compound  symmetry  case  theory  result  expt.
ordered Hf0.5Ti0.5Si  Pmmm  -  DFT-PBEsol  formation energy -0.56 eV/atom  -
Co2FeNiSi8  P4/mmm  under an applied pressure of 4 GPa  DFT-PBEsol  density of states within about 0.4 eV of the Fermi level 0.369 states/eV per atom  -
CoNiPt2  Cm  -  DFT-r2SCAN  density of states within about 0.2 eV of the Fermi level 0.903 states/eV per atom; mean Fermi velocity 3.357 10⁵ m/s; spin polarisation near the Fermi level -67.29 %; largest spin moment on one atom 2.083 μB  -
HfSiO4  F-43m  -  GW (G0W0@PBE)  calculated band gap 6.94 eV  HfSiO4 (amorphous): band gap 6.0 eV
NiAg2In  P3m1  -  DFT-r2SCAN  volume 17.0 Å³/atom  -
GaIn2O6Sc  R3  uniaxial strain ε = -1.6% along [11-20]  DFT-PBE  energy relative to the unstrained cell 1.999 meV/atom; uniaxial stress, positive in tension -3.140 GPa  -
HfS4Sn  P-3m1  -  GW (G0W0@LDA)  calculated band gap 1.85 eV  -
CoFe  Cmmm  -  DFT-PBE  density of states within about 0.2 eV of the Fermi level 0.845 states/eV per atom; spin polarisation near the Fermi level -61.93 %; largest spin moment on one atom 2.589 μB  CoFe (Pm-3m): ordered moment 2.9 μB (for Fe, ordered alloy, neutron diffraction and magnetometer)